Computed values

Crystal & Symmetry & System & Theory & Remark & Result \\
\hline
Sn7Si & P3m1 & -1.5% biaxial strain in the (0001) plane & r²SCAN & - & lattice parameter a 4.472 Å; unit-cell parameter c 15.00 Å; D_calc 5.489 g/cm³; mean nearest-neighbour (NN) spacing 2.733 Å; shortest bond length from Si to its first coordination sphere 2.624 Å; distance from silicon to the furthest atom in its first coordination sphere 2.694 Å \\
Ru3PdGeSi3 & Pm, No. 6 & - & GGA-PBE & doubtful: it includes the strain energy of another functional's geometry & formation enthalpy -0.49 eV/atom \\